Calculated properties

SiC (P3m1) by PBEsol => lattice constant a 3.086 Å, lattice constant c 12.62 Å
WMo₅ (100) (C2/m), 3.8 Å film by r2SCAN => work function 4.1 eV
MoO₃ (P4/nmm) by PBE => highest zone-centre vibration of the computed cell 959.5 cm⁻¹
Be₂YN₂Br (P6̄m2), neutral V(N) center, 24-atom cell, from the pure elements by TPSS (remark: doubtful: it includes the strain energy of another functional's geometry) => formation energy 2.9 eV